compound	space group	functional	bulk modulus B [GPa]
Cu₂HgBr₂ClI	P1	GFN1-xTB (tight binding)	19